AlPOTeSe₂ in P1 by TM -> ΔEf -0.74 eV per atom
SrPtPdZn in R3m by r²SCAN+SOC (remark: doubtful: it includes the strain energy of another functional's geometry) -> ΔEf -0.67 eV per atom